First-principles data

r2SCAN on HSE06 geometries gives Sc on Hf's site next to Y on Hf's site in monoclinic HfO2 [P21/c] (charge -1, spin 1/2, about C1 symmetry, nucleus: Hf with 7 O at 2.03 to 2.22 Å, 2.22 Å from the atom with the most spin) (remark: this charge is never the stable one) an atomic spin population (Voronoi partitioning) of -0.011 electrons. r2SCAN on HSE06 geometries gives Ag on Si's site in 4H-SiC [P63mc] (4H polytype, charge -1, spin 1, on the hexagonal site of Si, about C3v symmetry, nucleus: Si with 4 C at 1.81 to 1.90 Å, 3.31 Å from the atom with the most spin, mean of 3 alike) an atomic spin population (Voronoi partitioning) of 0.006 electrons.